Computed values

* O vacancy with 2 La in place of 2 Hf beside it near the interface of orthorhombic HfO2(100) on amorphous SiO2, in o-HfO₂, 0.3 Å away from interface 1: hybrid DFT (HSE06) (remark: one site in one model; shallow levels aren't counted) q_stable at EF = E_VBM of orthorhombic HfO₂ 2 e, preferred charge state with EF at the bottom of the conduction band of orthorhombic HfO₂ -2 e